When a C atom (bonded to 3 H and C; one of 2 alike) of intact adsorbed SiMe3(NEt2) on uncovered (110) face of tungsten (surface concentration Γ = 0.88 nm⁻²) is calculated with PBEsol ΔSCF on r²SCAN+rVV10 geometries (remark: not checked against measurements; the hole is probably overscreened in this small cell; a charge-transfer final state, so the main line may lie higher), the core-level C 1s binding-energy shift (relative to C bonded to 3 H and C in gaseous SiMe3(NEt2), after adding the adsorbate-free surface's work function) is 0.08 eV.
When a C atom (bonded to 3 H and N; one of 4 alike) of intact adsorbed W(NtBu)2(NMe2)2 on uncovered (110) face of molybdenum (surface concentration Γ = 0.65 nm⁻²) is calculated with r²SCAN ΔSCF on r²SCAN+rVV10 geometries (remark: not checked against measurements; partly dissociated, with a bond stretched by over 18%; at best metastable, as a reacted form is lower), the core-level C 1s binding-energy shift (relative to C bonded to 3 H and N in gaseous W(NtBu)2(NMe2)2, after adding the adsorbate-free surface's work function) is -0.95 eV, the initial-state part of the C 1s shift (relative to C bonded to 3 H and N in gaseous W(NtBu)2(NMe2)2, after adding the adsorbate-free surface's work function) is 1.35 eV and the final-state (screening) part of the C 1s shift (relative to C bonded to 3 H and N in gaseous W(NtBu)2(NMe2)2, after adding the adsorbate-free surface's work function) is -2.30 eV.
We ran PBEsol ΔSCF on r²SCAN+rVV10 geometries on a C atom (bonded to 3 H and Si; one of 3 alike) of intact adsorbed SiHMe3 on bare Si0.5Ge0.5(100) in the p(2×2) buckled-dimer reconstruction (surface concentration Γ = 0.82 nm⁻²) (remark: not checked against measurements; one random arrangement of the alloy) and found that its core-level C 1s binding-energy shift (relative to C bonded to 3 H and Si in gaseous SiHMe3) is -0.58 eV.
When a C atom (in C8H21HfO4; bonded to 2 H, O and C; C-O 1.45 Å, C-C 1.51 Å) of reacted Hf(OEt)4 (turned into C8H21HfO4 (with H from the slab, on O)) on hydroxylated α-cristobalite SiO2(101) (single silanols, 4.9 OH/nm²) (surface concentration Γ = 0.61 nm⁻²) is calculated with r²SCAN ΔSCF on r²SCAN+rVV10 geometries (remark: not checked against measurements; other products may be lower), the core-level C 1s binding-energy shift (relative to C bonded to 2 H, O and C in gaseous Hf(OEt)4) is 0.28 eV.
When a C atom (bonded to 3 H and N; C-N 1.47 Å; one of 2 alike) of intact adsorbed Sn(NMe2)4 on Si(100)-(2×1), with one F on each dimer atom (coverage 0.85 per nm²) is calculated with PBEsol ΔSCF on r²SCAN+rVV10 geometries (remark: not checked against measurements; at best metastable, as a reacted form is lower), the core-level C 1s binding-energy shift (relative to C bonded to 3 H and N in gaseous Sn(NMe2)4) is 0.62 eV.
When a C atom (bonded to 2 H and 2 C) of intact adsorbed (3-aminopropyl)triethoxysilane on a-Al2O3 (7.2 OH/nm²) (surface concentration Γ = 0.45 nm⁻²) is calculated with PBEsol ΔSCF on r²SCAN+rVV10 geometries (remark: not checked against measurements; one small patch, and a learned potential made the glass; the surface is metastable, as it has a lower form), the core-level C 1s binding-energy shift (relative to C bonded to 2 H and 2 C in gaseous APTES) is 0.01 eV.
We ran r²SCAN ΔSCF on r²SCAN+rVV10 geometries on a C atom (in C2H5; bonded to 2 H and C, and to Pd of the surface) of the adsorbed product of the step ZnEt2 → ZnEt* + Et* on uncovered (111) face of palladium (surface concentration Γ = 0.95 nm⁻²) (remark: not checked against measurements; the product may have lower forms) and found that its core-level C 1s binding-energy shift (relative to C bonded to 3 H and C in gaseous ZnEt2, after adding the adsorbate-free surface's work function) is -1.98 eV, its initial-state part of the C 1s shift (relative to C bonded to 3 H and C in gaseous ZnEt2, after adding the adsorbate-free surface's work function) is 1.72 eV and its final-state (screening) part of the C 1s shift (relative to C bonded to 3 H and C in gaseous ZnEt2, after adding the adsorbate-free surface's work function) is -3.70 eV.
When a C atom (bonded to 3 H and C; one of 2 alike) of intact adsorbed iPrOH on bare Ir(111) (coverage 0.98 per nm²) is calculated with PBEsol ΔSCF on r²SCAN+rVV10 geometries (remark: not checked against measurements), the core-level C 1s binding-energy shift (relative to C bonded to 3 H and C in gaseous iPrOH, a mean over 2 such atoms, after adding the adsorbate-free surface's work function) is -0.76 eV.